| Formula | Case | Method | Remark | Result |
|---|---|---|---|---|
| amorphous InGaZnO_x (In/Ga/Zn molar ratio 4/1/1) | Ga atom (bonded to 4 O; 3.40 Å from the defect) at an O vacancy holding one H (charge -1; as H on metal; the missing O was bonded to 2 In, 1 Ga and 1 Zn; nearest metals In at 1.7 Å, Ga at 1.8 Å, Zn at 2.3 Å, In at 2.5 Å and Zn at 3.8 Å) | HSE06 on r2SCAN geometries | such values missed their lab check; a learned potential made the glass; metals trap two of the electrons, and in HSE06 such forms are almost never as stable as charge +1 | C_Q (e²qQ/h) of ⁷¹Ga 19.9 MHz |
| AlN(0001) surface with three F atoms per four surface Al atoms | surface Al atom (bonded to 3 N and F; 1.8 Å below the adsorbate-free surface's top heavy atom; one of 2 alike) beside intact adsorbed NH3, coverage 1.00 × 10¹⁴ cm⁻² | PBEsol ΔSCF on r2SCAN+rVV10 geometries | its lab check passed, but had no case like this; the slab has an unscreened polarization field; the slab's own field lowers the top's lines by roughly 0.55 eV against the substrate's; its calibration, in a metal, may not carry over; a bond of the surface opens | Al 2p3/2 BE (vs. E_vac of the adsorbate-free surface, one-point calibration to experiment) 80.73 eV |
| TiN(100) (clean surface) | C atom (in C11H10Co2O5; bonded to O and Co; one of 4 alike) of the adsorbed product of the step CCTBA → CO* + C11H10Co2O5* (CCTBA dissociates at its Co-C bond), coverage 0.86 × 10¹⁴ cm⁻² | RPBE ΔSCF on r2SCAN+rVV10 geometries | its lab check passed, but had no case like this; the product may have lower forms | C 1s core-level binding energy relative to EF (calibrated against one experimental peak) 285.87 eV |
| perovskite BaTiO₃:K,Ta with 4 K_Ba and 4 Ta_Ti per 8 formula units | single SQS, unstressed, space group Cc (No. 9) | r2SCAN+rVV10 | not checked against measurements | effective coordination number (ECoN) of K 11.9; largest K displacement magnitude u_max from ideal positions 0.08 angstrom; mean Ti–X distance (X = bonded atom) 1.942 angstrom; min. Ti bond length 1.797 angstrom; effective coordination number (ECoN) of Ti 4.9; largest Ti displacement magnitude u_max from ideal positions 0.22 angstrom |
| zinc-blende GaAs | Ti interstitial, spin-polarized, total moment 2 μB at charge state +2 and 3 μB at charge state +1 | DD-r2SCAN | - | trap level Et − Ev (+2/+1) 0.51 eV; trap depth Ec − Et (+2/+1) 0.84 eV |
| Pt_Mo defect 1.7 Å beneath the Si-terminated hexagonal MoSi₂(101̄1) surface | - | r2SCAN+rVV10 on rescaled rev-vdW-DF2 geometries | the same calculation in rev-vdW-DF2 missed its lab check on pure metals | formation energy of substitutional Pt on the Mo site (referenced to the elemental solids) 0.45 eV; segregation energy E_seg with respect to the same type of site at a depth of 4.6 Å (negative if this site is favoured) -0.89 eV |
| O vacancy with added H and F near the a-Al₂O₃/a-InGaZnO₄ interface | depth in a-Al₂O₃ = 5.1 Å, relative to interface 1 | HISS | one site in one model; a nearby site is lower; a lower state of another sort isn't counted; a lower structure may be missing; not checked against measurements | Eb relative to isolated H and F atoms (positive if bound), charge state q = +2 before and after binding 9.13 eV; energy to remove the bound H and F as free atoms, with EF at the VBM of amorphous InGaZnO₄ 9.13 eV; energy gained on binding an isolated hydrogen atom and an isolated fluorine atom, Fermi level at mid-gap of amorphous InGaZnO₄ 9.13 eV; energy gained on binding an isolated hydrogen atom and an isolated fluorine atom, Fermi level at the CBM of amorphous InGaZnO₄ 9.13 eV |
| Cl loss from adsorbed SiHCl₃ to give SiHCl₂* and Cl* on the Ni/Si termination of NiSi(111) after preadsorption of 8.6 CO/nm² | 1.16 nm² surface supercell | harmonic transition-state theory on optB88-vdW//rev-vdW-DF2 | the same calculation in rev-vdW-DF2 missed its lab check on clean surfaces' barriers; the surface itself rearranges; the layer rearranges into a higher form than its reference, and a lower one may exist; the barrier may be too high, as the path starts above the reactants' lowest state; further bonds break past the saddle | log₁₀(k_−1/s⁻¹), reverse step, per site with θ = 1 for each reacting adsorbate, T = 300 °C -7.8 |
| bimolecular gas-phase exchange Zr(CH₃)₂F₂ + Al(CH₃)₃ → Zr(CH₃)₃F + Al(CH₃)₂F | - | ωB97M-V//ωB97X-D3(BJ) | not checked against measurements | heat of reaction ΔH at 298 K 34.2 kJ mol⁻¹; Gibbs free energy change for the reaction at 100 °C and 1 bar 30.9 kJ mol⁻¹; Gibbs free energy change for the reaction at 200 °C and 1 bar 29.9 kJ mol⁻¹; Gibbs free energy change for the reaction at 300 °C and 1 bar 28.9 kJ mol⁻¹; Gibbs free energy change for the reaction at 400 °C and 1 bar 27.8 kJ mol⁻¹ |
| a Ge vacancy near the interface of pseudomorphic Si0.5Ge0.5 on Si(001) | 7.7 Å into the Si0.5Ge0.5 from interface 1, at a site bonded to 3 Ge + 1 Si | HSE06 | one site in one model; a nearby site is lower; a lower state of another sort isn't counted; the defect moves or rebonds away from this site; this method missed its lab check | (-1/-2) charge transition level above the VBM of Si₀.₅Ge₀.₅ 0.40 eV; trap level (-1/-2) below EC of Si₀.₅Ge₀.₅ 0.34 eV; energy of the -1/-2 charge transition level above the valence-band maximum of silicon 0.91 eV; CTL (-1/-2) depth below the Si CBM 0.22 eV |
| a Si vacancy near the interface of HfO2/SiO2 on Si0.75Ge0.25(001) strained to Si | 3.1 Å into the Si0.75Ge0.25 from interface 1, the upper (001) face of Si0.75Ge0.25 against SiO2 | HSE06 | one site in one model; one charge is only metastable; this method missed its lab check | (+1/0) charge transition level above the VBM of Si₀.₇₅Ge₀.₂₅ -0.10 eV |
| amorphous Ga-Zn-O with Ga:Zn = 2:1 | O atom (neighbours Ga at 1.88 Å (which has 5 O), Zn at 1.98 Å (6 O), Ga at 1.99 Å (5 O), Zn at 2.13 Å (5 O)), no defects, quench #3 | r2SCAN | not checked against measurements; a learned potential made the glass | initial-state O 1s core-level binding energy shift relative to the O average in the defect-free film -0.58 eV |
| added tungsten atom in amorphous SiO₂ of normal density made by bond switching | ground-state site in each structural model, averaged over models | DD-PBE0 on r2SCAN geometries | not checked against measurements; the glass is a bond-switching model | trap level Et − Ev (+3/+2) 3.11 eV |
| H-terminated GaN(0001̄) | neutral Sc atom on Ga's site, 0.75 ML H coverage, 1.05 nm² surface cell | r2SCAN+rVV10 | this method missed its lab check | segregation energy from the 6th to the 2nd atomic layer, negative if favorable 0.01 eV; E_seg(6→4), negative = favourable -0.11 eV |
| clean Ru(0001) | band of the umbrella of CH3 bonded to C (one mode per cell) at the reacting site before the step Et* → CH2=CH2* + H* (earlier: Et is adsorbed alone), 1.0 nm² supercell | r2SCAN+rVV10 | such values missed their lab check in r2SCAN+rVV10 | harmonic frequency ω 1377 cm-1; harmonic freq. (deuterated, H → D) 1075 cm-1 |
| Cr segregant at the coincidence interface between Rh(111) and β-Si₃N₄(0001) | areal solute density 1/1.56 nm⁻², commensurate 25:3 surface cells, θ = 30°, ε(Si₃N₄) = 2%, 2% | RPBE | the same calculation in r2SCAN missed its lab check; an idealized interface, with no sites tried inside the Si3N4; the fracture surfaces are metastable; includes a transfer of charge that parted faces wouldn't have | Rice-Wang change in work of separation per solute atom, solute on the Si₃N₄ fracture surface (negative if embrittling) 1.13 eV |